compound & system & method & WBI of the In–As bond to the leaving group & partial charge on the central In from IAO population analysis [e] & IAO charge on the leaving As [e] \\
\hline
third transition state of the In-As cleavage reaction in the aqueous etching of InAs by HF (modeled with the In(OH)2(H2O)-AsH2 cluster) & 4 further explicit waters, etchant at 1 mol/L, a path on which the metal first binds the new group; at this point: In-As breaks & ωB97M-V/SMD//B3LYP-D4 & 0.12 & 1.59 & 0.15 \\